Computed values

Formula & Symmetry & Case & Theory & Remark & Result \\
\hline
orthorhombic Ca$_{2}$Pd$_{2}$Cd & #71 & relaxed using the r2SCAN functional, a the shortest axis and c the longest & HSE06 & - & product ρλ of resistivity and mean free path (constant mean free path, along a) 10.4 ×10⁻¹⁶ Ω m²; product ρλ of resistivity and mean free path (constant mean free path, along b) 15.9 ×10⁻¹⁶ Ω m²; product ρλ of resistivity and mean free path (constant mean free path, along c) 17.8 ×10⁻¹⁶ Ω m²; product ρλ of resistivity and mean free path (constant mean free path, from the conductivity's mean over directions) 13.9 ×10⁻¹⁶ Ω m² \\
isolated Mo adatom on Ta(110) with 25% Bi in the top layer & - & - & r2SCAN+rVV10 & the adatom is metastable, as it's lower once it enters or rearranges the surface; the adatom is partly embedded, or the surface buckles under it; the added element's arrangement is assumed & distance to the nearest Ta atom (at its lowest site) 2.38 Å; height above the clean surface's outermost atom (at its lowest site) 0.59 Å; Bader charge (at its lowest site) -0.42 e; magnitude of its Hirshfeld spin moment (at its lowest site) 0.00 μB \\
bare Ru(0001) & - & reaction MoO2Cl2 → MoO2Cl2* (between the inhibitors) at a full inhibitor layer of butanethiol (bound by BuSH → C4H9S* + ½ H2; 5.7 per nm²), less one molecule per cell,, 1.57 nm² cell & r2SCAN+rVV10 & not checked against measurements; the top may be a constrained point on the way into the layer & transition-state energy (relative to the separated reactants) -0.53 eV \\
(101)-oriented alpha-cristobalite SiO$_{2}$ with a silanol number of 4.9 OH/nm2 (all single silanols) & - & reaction O-H* + SiH3(NiPr2) → O-SiH2(NiPr2)* + H2 (first ligand exchange), 1.63 nm² surface cell & RPBE//r2SCAN+rVV10 & not checked against measurements & adsorption energy before reaction (negative if bound) 0.24 eV; reaction energy (from the separated reactants to the separated products) -0.46 eV; reaction energy (from the separated reactants to the separated products, at the best site found) -0.62 eV; reaction energy (from the separated reactants to the adsorbed products, before desorption) -0.44 eV; desorption energy of the gaseous product -0.02 eV \\
a-InGaZnO (In:Ga:Zn = 10:1:1) & - & O atom (bonded to 4 In; 3.45 Å from the defect) at an O vacancy (charge +2; the missing O was bonded to 4 In; nearest metals In at 2.1 Å, In at 2.3 Å, In at 2.7 Å, In at 2.9 Å and In at 3.2 Å) & r²SCAN & such values missed their lab check; a learned potential made the glass & quadrupole coupling C_Q of ¹⁷O -2.49 MHz; field-gradient asymmetry η 0.81 \\
second intermediate (Int2) for H$_{2}$PO$_{4}$⁻ attack on Hf(OH)$_{3}$-OHf(OH)$_{3}$ (a cluster representing HfO$_{2}$) leading to Hf–O bond rupture in water & - & 3 further explicit waters, etchant at 1 mol/L, a path on which the metal first binds the new group; at this point: with the bond whole and a new group other than water on the metal & ωB97M-V/SMD//B3LYP-D4 & - & Hf-O Wiberg bond order (bond to the leaving group) 0.85; intrinsic atomic orbital charge on the central Hf 1.67 e; intrinsic atomic orbital charge on the leaving O -0.85 e \\
c-indium(III) oxide & - & vanadium at the In position, In site with C2 symmetry, charge state +2, free-carrier scattering neglected, defect concentration 1 × 10²⁰ cm⁻³ & PBEsol (partly with r2SCAN force constants) + T-matrix and Boltzmann transport & the same calculation in r2SCAN missed its lab check on dopants that give free carriers; the defect's scattering is probably a little low & mean phonon-defect scattering rate (0.5 THz) 0.066 ns⁻¹; mean phonon-defect scattering rate (1 THz) 0.99 ns⁻¹; mean phonon-defect scattering rate (1.5 THz) 4.8 ns⁻¹; mean phonon-defect scattering rate (2 THz) 18 ns⁻¹; mean phonon-defect scattering rate (3 THz) 100 ns⁻¹; mean phonon-defect scattering rate (4 THz) 100 ns⁻¹ \\
Al3Sc & Pm-3m & free-standing 0.47 nm diameter [110] nanowire, 6 atoms per repeat, as Al4Sc2 & r²SCAN & not checked against measurements & excess energy over the bulk crystal (0 K, surplus atoms referred to Sc metal) 1.437 eV/atom; excess energy per nominal surface area (0 K, surplus atoms referred to Sc metal) 1.60 J/m² \\
Al/Ta-codoped Hf$_{0.5}$Zr$_{0.5}$O$_{2}$ in the antipolar Pbca phase, 6.25 cation% Al and 6.25 cation% Ta & - & unstressed, disorder represented by a single Hf$_{14}$Zr$_{14}$Al$_{2}$Ta$_{2}$O$_{64}$ quasirandom cell & r2SCAN+rVV10 & - & volume per cation site 32.66 Å³ \\
GaN, layered hexagonal, buckling suppressed by constraint, cation-site dopants Ca (8.33%) and Si (8.33%) & - & unstressed, disorder represented by a single Ga$_{40}$Ca$_{4}$Si$_{4}$N$_{48}$ quasirandom cell & PBEsol & not checked against measurements & lattice constant a 3.368 Å; lattice constant c 4.578 Å \\
the reaction Mo(CH2CHCH2)Cp(CO)2* → MoCp(CO)2* + CH2CHCH2* on Mo(321) & - & - & RPBE//rev-vdW-DF2 & this method puts whole depositions too far uphill & reaction energy (each species adsorbed separately) -1.69 eV \\
Pca2_1 Hf$_{0.5}$Zr$_{0.5}$O$_{2}$ (010) slab in vacuum (6 cation layers) & - & polar along c, Hf and Zr ordered in alternate layers, after adsorption of 2 HCl on each face of the 27 Å² cell & one-shot HSE06 on r2SCAN+rVV10 orbitals and geometries & not checked against measurements & surface energy (mean of both faces, relative to the crystal and free HCl at 0 K) -0.16 J/m2; energy relative to the bulk monoclinic (P21/c) phase and free HCl at 0 K 21.0 meV per cation; energy of the crystal that it was cut from relative to the bulk monoclinic (P21/c) phase 66.1 meV per cation; energy change from the bare film (per HCl taken up, negative if favorable) -1.655 eV \\